Formula  Case  Method  Remark  Result
the reactant complex of the gas-phase oxidative addition Ru(acac)2(CO) + NH3 → RuH(acac)2(NH2)(CO)  singlet; acac: acetylacetonate  PBE0-D3(BJ)//ωB97X-D3(BJ)  not checked against measurements  H_rel (298 K, separated reactants as zero) -116.5 kJ/mol
gaseous SeO(OH)⁺  singlet, cation of: hydroxooxoselenium  ωB97X-D3(BJ)  -  vibrational wavenumber in the harmonic approximation (mode 1 out of 6, lowest first) 342 cm⁻¹; vibrational wavenumber in the harmonic approximation (mode 2 out of 6, lowest first) 561 cm⁻¹; vibrational wavenumber in the harmonic approximation (mode 3 out of 6, lowest first) 843 cm⁻¹; vibrational wavenumber in the harmonic approximation (mode 4 out of 6, lowest first) 979 cm⁻¹; vibrational wavenumber in the harmonic approximation (mode 5 out of 6, lowest first) 1145 cm⁻¹; vibrational wavenumber in the harmonic approximation (mode 6 out of 6, lowest first) 3645 cm⁻¹
the gas-phase ion-pair formation e⁻ + Ru(allyl)(CO)2 → Ru(allyl)(CO)⁻ + CO⁺ + e⁻  -  ωB97M-V//ωB97X-D3(BJ)  not checked against measurements; a ground state's spin is unsure  thermochemical threshold E_th(0 K) 15.29 eV
Er-doped, O-deficient tetragonal Hf0.5Zr0.5O2 (P42/nmc) with Er on 6.25% of cation sites and compensating vacancies on 1.56% of O sites  coherent with the (001) plane of the polar phase at 0% biaxial strain, in its own most stable orientation, one SQS supercell (Hf15Zr15Er2O63)  PBEsol  the same calculation in r2SCAN+rVV10 missed its lab check; the tetragonal cell is distorted, and is tetragonal only on average; linear only in small fields  average low-frequency dielectric constant at constant strain 39.5; zero-frequency out-of-plane permittivity, strain-clamped, with in-plane fourfold axis 42.1; smallest principal value of ε_r^S (static) 22.2; intermediate principal value of the clamped static dielectric tensor 38.7; largest principal static dielectric constant at fixed strain 57.6
NH3 adsorbed on GaN(0001), with NH2 on three in four of the top Ga atoms and NH3 on the rest  intact molecule, surface coverage 0.95 nm^-2  RPA@PBEsol//r2SCAN+rVV10  not checked against measurements; the slab has an unscreened polarization field  electronic adsorption energy ΔE_ads, exothermic negative -0.21 eV
interstitial C at the asymmetric 104° grain boundary (2 -3 5)/(-1 0 -1) in MnP-type NiSi  site ranked 104 of 147 from the most stable by a learned potential, 0.79 solute atoms per nm²  r2SCAN  may depend on the cell's size  minimum C-Si distance 1.89 Å; net Bader charge of the C solute atom -1.97 e; Voronoi volume of the carbon solute atom 8.6 Å^3
amorphous In-Ga-Zn oxide (In:Ga:Zn = 4:2:3)  O atom (bonded to 2 In and 1 Ga; 3.27 Å from the defect) at an O vacancy holding two H (charge +2; as one H on metal and a hydroxyl; the missing O was bonded to 3 In; nearest metals In at 2.1 Å, In at 2.5 Å, Zn at 2.8 Å, In at 2.9 Å and Zn at 3.4 Å)  r2SCAN  such values missed their lab check; a learned potential made the glass  ¹⁷O QCC (C_Q) 5.28 MHz; asymmetry parameter η of the electric field gradient tensor 0.09
wurtzite GaN with Ca on 25% of the cation sites and Ge on 25% of the cation sites  stress-free, one quasi-random Ga24Ca12Ge12N48 cell  r2SCAN+rVV10  not checked against measurements  static dielectric constant perpendicular to c at fixed strain 11.68; clamped static relative permittivity along the c axis 12.10
bare Ir(111) surface  C atom (bonded to 3 F and C) of intact adsorbed CF3COOH, adsorption density 0.98 nm⁻²  r2SCAN ΔSCF on r2SCAN+rVV10 geometries  not checked against measurements  binding-energy shift ΔE_B of the C 1s level from that of C bound to 3 F and one C in gaseous CF3COOH after addition of the adsorbate-free surface's work function φ -2.63 eV; C 1s core-level shift in the initial-state approximation (referenced to C bonded to 3 F and C in gas-phase CF3COOH, with the pre-adsorption work function added) -0.24 eV; final-state part of ΔBE(C 1s) vs. C bonded to 3 F and C in CF3COOH(g) (work function Φ of the adsorbate-free surface added) -2.39 eV
bare C54-TiSi2(001)  Cl atom (bonded to Zr, and to Ti of the surface; Cl-Zr 2.51 Å, Cl-surface Ti 2.45 Å; one of 2 alike) of intact adsorbed ZrCl4, coverage 0.64 per nm²  r2SCAN on r2SCAN+rVV10 geometries  the thin slab distorts; the surface is metastable, as it has a lower form; partly dissociated, with a bond stretched by over 18%  ground-state Bader charge of Cl -0.70 e; Bader charge on Cl in the core-hole state, including the charge of the hole -0.07 e; core-hole-induced increase in the adsorbate's Bader electron count (overestimates CT) 0.59
an isolated pair of neutral Na and Sb atoms  lowest electronic state found, the interaction energy over the bare nuclei's repulsion  scalar-relativistic r2SCAN  not checked against measurements  screening function at an interatomic distance of 0.2 Å 0.249; screening function at an interatomic distance of 0.25 Å 0.192; screening function at an interatomic distance of 0.3 Å 0.153; screening function at an interatomic distance of 0.35 Å 0.124; screening function at an interatomic distance of 0.4 Å 0.101; screening function at an interatomic distance of 0.45 Å 0.0820
InGaZnO4 quenched into the amorphous state at 270 K ps⁻¹  Zn atom (neighbours O at 1.87, 1.90 and 1.93 Å; nearest metal In at 2.99 Å; 1.94 Å from the defect) at an O vacancy (charge +2; the missing O was bonded to 1 In and 3 Zn; nearest metals Zn at 1.9 Å, Zn at 2.1 Å, In at 2.6 Å, Zn at 2.9 Å and Ga at 3.3 Å)  r2SCAN ΔSCF  not checked against measurements; a learned potential made the glass; includes a lasting rearrangement of the glass; without the cell's charged background, about 0.2 eV higher per unit of positive charge  Zn 2p core-level binding energy shift relative to the Zn average in the defect-free film 0.43 eV